Calculated properties

r2SCAN meta-GGA gives RbRhSe2 (R-3m) a bulk modulus of 59 GPa. PET-OMAD-S (machine-learned potential) predicts that Ga₄P₃Bi (I4̄2m) has a bulk modulus of 67 GPa. r2SCAN meta-GGA gives HgScAu (P6₃/mmc) a bulk modulus of 101 GPa. PET-OMat-S (machine-learned potential) gives B6PN3Sb2 (P3m1) a bulk modulus of 126 GPa. PET-OMat-S (machine-learned potential) predicts that Ta₄Mn₃ (I4/mmm) has a bulk modulus of 225 GPa. DFT (PBEsol) predicts that Co3CuN (Pm-3m) has a bulk modulus of 233 GPa. MACE-MPA-0 (machine-learned potential) predicts that Ga3Al2PSb4 (R3m) has a bulk modulus of 54 GPa. r2SCAN meta-GGA gives MgCdHg2S4 (Pmm2) (on the lattice of MgCdHg2Se4) a bulk modulus of 31 GPa. MACE-MPA-0 (machine-learned potential) predicts that Zr₂WAg (P4/mmm) has a bulk modulus of 113 GPa. MACE-MPA-0+D3(BJ) (machine-learned potential) gives Sc3GaAl4N8 (Cm) a bulk modulus of 164 GPa. PET-OMat-S (machine-learned potential) gives ordered Hf₀.₈Zr₀.₂Co (P4/mmm) a bulk modulus of 139 GPa. PET-OMat-S+D3(BJ) (machine-learned potential) predicts that La₂ZrN₂Se₂ (I4/mmm) has a bulk modulus of 105 GPa. PET-OMat-S (machine-learned potential) gives Mn₂Fe₃Co₃ (R3̄m) a bulk modulus of 115 GPa. r2SCAN meta-GGA gives LaB₂C (R3̄m) a bulk modulus of 142 GPa. DFT-LDA predicts that Au₂CuSn (P4/mmm) has a bulk modulus of 143 GPa. DFT (PBEsol) gives LaGa₂Si₂ (P3̄m1) a bulk modulus of 76 GPa.